Calculated properties

nickel/Ga₂AsSb(001) Schottky junction by DFT (r2SCAN) → interfacial energy γ 0.58 J m-2
lutetium monosilicide/gallium nitride (0001) Schottky junction by DFT (r2SCAN) → interfacial energy γ 0.48 J m-2
zinc/Ga₂AsSb(001) Schottky junction by DFT (r2SCAN) → interfacial energy γ 0.53 J m-2
MnSi on Si(110), with segregated Al by DFT (r2SCAN) → interfacial energy γ 1.43 J m-2
zinc/aluminum antimonide (001) Schottky junction by DFT (r2SCAN) → interfacial energy γ 0.58 J m-2
niobium nitride/aluminum arsenide (001) Schottky junction by DFT (r2SCAN) → interfacial energy γ 0.75 J m-2
NbN on GaSb(001) by DFT (r2SCAN) → interfacial energy γ 0.97 J m-2
ErGa₂/β-Ga₂O₃(2̄01) Schottky junction by DFT (r2SCAN) → interfacial energy γ -1.17 J m-2
gadolinium/aluminum nitride (0001) Schottky junction by DFT (r2SCAN) → interfacial energy γ -0.36 J m-2
palladium silicide/zinc oxide (0001̄) Schottky junction by DFT (r2SCAN) → interfacial energy γ 0.81 J m-2
ErGa2 on GaN(000-1) by DFT (r2SCAN) → interfacial energy γ 1.08 J m-2
copper monotelluride/zinc oxide (0001) Schottky junction by DFT (r2SCAN) → interfacial energy γ 0.84 J m-2
molybdenum mononitride/aluminum nitride (0001̄) Schottky junction by DFT (r2SCAN) → interfacial energy γ 0.21 J m-2
gadolinium diboride/gallium nitride (0001) Schottky junction by DFT (r2SCAN) → interfacial energy γ -0.18 J m-2
InP3 on GaN(000-1) by DFT (r2SCAN) → interfacial energy γ 1.29 J m-2
ScCo2 on 6H-SiC(0001) by DFT (r2SCAN) → interfacial energy γ 1.35 J m-2
Ti₂Ga₃/InGaP₂(110) Schottky junction by DFT (r2SCAN) → interfacial energy γ 0.62 J m-2
ScAg₄/F-terminated diamond(100) Schottky junction by DFT (r2SCAN) → interfacial energy γ -2.78 J m-2
holmium/gallium nitride (0001̄) Schottky junction by DFT (r2SCAN) → interfacial energy γ -2.36 J m-2
Fe₅Si₃/silicon(111) Schottky junction, with segregated P by DFT (r2SCAN) → interfacial energy γ 1.19 J m-2
NbPt2 on H-terminated diamond(001) by DFT (r2SCAN) → interfacial energy γ 2.34 J m-2
erbium monosilicide/InAlP₂(001) Schottky junction by DFT (r2SCAN) → interfacial energy γ -0.98 J m-2
ytterbium/indium arsenide (100) Schottky junction by DFT (r2SCAN) → interfacial energy γ -2.98 J m-2
HfNi₂Ga/In₂AsP(110) Schottky junction by DFT (r2SCAN) → interfacial energy γ 0.11 J m-2
lutetium/aluminum nitride (0001̄) Schottky junction by DFT (r2SCAN) → interfacial energy γ 0.68 J m-2
tantalum nitride/CdZnTe₂(001) Schottky junction by DFT (r2SCAN) → interfacial energy γ 0.86 J m-2
VN on 3C-SiC(110) by DFT (r2SCAN) → interfacial energy γ 1.56 J m-2
NiGa on InGaP2(001) by DFT (r2SCAN) → interfacial energy γ 0.43 J m-2
tantalum nitride/boron arsenide (110) Schottky junction by DFT (r2SCAN) → interfacial energy γ 1.02 J m-2
Yb₃Si₅/H-terminated diamond(110) Schottky junction by DFT (r2SCAN) → interfacial energy γ -0.19 J m-2
CoPt/4H-SiC(0001) Schottky junction by DFT (r2SCAN) → interfacial energy γ 0.69 J m-2
MnSi on 4H-SiC(000-1) by DFT (r2SCAN) → interfacial energy γ 2.27 J m-2